Simulation summary

Within r2SCAN with HSE06 band edges, S_Ge in argyrodite (Ag₈GeS₆) (remark: further charges may be stable) is found to have a unpaired electrons (charge +2) of 0.00, a unpaired electrons (charge +1) of 1 and a unpaired electrons (charge 0) of 0.00.
Within r2SCAN with HSE06 band edges, Ta_Mo in RbMoO₃(IO₃) [Pna2₁] is found to have a unpaired electrons (charge +1) of 0.00, a unpaired electrons (charge 0) of 1 and a unpaired electrons (charge -1) of 0.00.
Ca vacancy in Ca2TiSnSi2O10 [P-1] was studied in r2SCAN with HSE06 band edges, where its unpaired electrons (charge +3) equals 1, its unpaired electrons (charge +2) equals 0.00, its unpaired electrons (charge +1) equals 1, its unpaired electrons (charge 0) equals 0.00, its unpaired electrons (charge -1) equals 1 and its unpaired electrons (charge -2) equals 0.00.
Within r2SCAN with HSE06 band edges, Va_O in RbTiO(PO₄) [Pna2₁] (site 4a at 0.22 0.55 0.68) (remark: further charges may be stable) is found to have a unpaired electrons (charge +2) of 0.00 and a unpaired electrons (charge +1) of 1.
N_O in BaZrO₃ [I4/mcm] (site 4a at 0 0 0.25) was studied in r2SCAN with HSE06 band edges, where its unpaired electrons (charge +3) equals 2, its unpaired electrons (charge +2) equals 1, its unpaired electrons (charge +1) equals 0.00, its unpaired electrons (charge 0) equals 1 and its unpaired electrons (charge -1) equals 0.00.
P_S in Rb₂Ag₄S₃ [C2/m] (site 4i at 0.03 0 0.77) was studied in r2SCAN with HSE06 band edges, where its unpaired electrons (charge 0) equals 1 and its unpaired electrons (charge -1) equals 0.00.
Within r2SCAN+rVV10 with HSE06 band edges, Mg on Na's site in Na2PbI4 [Cmmm] (remark: further charges may be stable) is found to have a unpaired electrons (charge +1) of 0.00 and a unpaired electrons (charge 0) of 1.
Within r2SCAN with HSE06 band edges, Y on Ba's site in Ba4La3F17 [P1] (site 1a at 0.43 0.84 0.7) is found to have a unpaired electrons (charge +1) of 0.00 and a unpaired electrons (charge 0) of 1.